Computed values

HSE06 on r2SCAN geometries predicts that an O atom (of a hydroxyl; neighbours Zn at 2.00 Å (which has 4 O), In at 2.17 Å (5 O); H at 0.970 Å; 0.97 Å from the defect) at interstitial H (charge +1; as a hydroxyl; nearest metals Zn at 2.4 Å, Ga at 2.5 Å, In at 2.8 Å, In at 2.9 Å and Zn at 2.9 Å) in a-InGaZnO4 (remark: such values missed their lab check; a learned potential made the glass; includes a lasting rearrangement of the glass) has a ¹⁷O C_Q of -5.76 MHz and an asymmetry parameter of the nuclear quadrupole interaction of 0.41.

HSE06 on r2SCAN geometries gives an O atom (bonded to 2 In and 2 Zn at 2.02 to 2.23 Å) in amorphous In-Ga-Zn-O (In:Ga:Zn = 3:1:2) (defect-free, quenched sample 2) (remark: such values missed their lab check; a learned potential made the glass) a ¹⁷O C_Q of 4.20 MHz.

HSE06 on r2SCAN geometries predicts that an O atom (bonded to 1 In, 2 Ga and 1 Zn; 3.59 Å from the defect) at an O vacancy holding one H (charge +1; as H on metal; the missing O was bonded to 2 In, 1 Ga and 1 Zn; nearest metals In at 2.1 Å, In at 2.2 Å, Ga at 2.2 Å, Zn at 2.6 Å and Zn at 3.6 Å) in amorphous In-Ga-Zn-O (In:Ga:Zn = 1:3:2) (remark: such values missed their lab check; a learned potential made the glass) has a ¹⁷O C_Q of 2.70 MHz.

HSE06 on r2SCAN geometries predicts that an O atom (bonded to 1 In, 1 Ga and 1 Zn; 2.49 Å from the defect) at an O vacancy holding one H (charge -1; as H on metal; the missing O was bonded to 2 In and 1 Ga; nearest metals Ga at 1.5 Å, In at 1.7 Å, In at 2.3 Å, Ga at 3.8 Å and In at 3.9 Å) in amorphous In-Ga-Zn-O (In:Ga:Zn = 2:1:1) (remark: such values missed their lab check; a learned potential made the glass; metals trap two of the electrons, and in HSE06 such forms are almost never as stable as charge +1) has a ¹⁷O C_Q of 6.13 MHz.